With HSE06, we obtain for Cu at an interstitial site in C (No. 227) (charge state -2, 1 unpaired electron) (remark: from a small supercell, whose images affect the defect strongly) a d(Cu–C) for the 5th nearest C atom of 2.00 Å and a spring constant along the line from copper to the 5th closest carbon atom of 5.3 eV/Å².